According to r2SCAN+D4, ordered Ga₁.₅Al₁.₅P₂N in P3m1 (ε_biax = -2.4% in the (112̄0) plane) has a volume of 16 A^3/atom.
At the HSE06+D3 level, CSe2 in P42/mnm (at 2 GPa) shows a unit-cell parameter a of 5.204 Å, a length of lattice vector c of 5.858 Å, a ρ of 3.558 g/cc, a nearest-neighbor distance averaged over all atoms of 1.681 Å, a shortest Se–neighbor distance in the first coordination shell of 1.681 Å and a longest Se bond length in the first coordination shell of 1.681 Å.